First-principles data

CH3C(CH2)(CH3)N ligand transfer from adsorbed Mo(CH3C(CH2)(CH3)N)((CH3)3CN) to the Mo(321) surface leaving adsorbed Mo((CH3)3CN) / rev-vdW-DF2 (remark: this method missed its lab check) / activation energy from the adsorbed reactant: 1.45 eV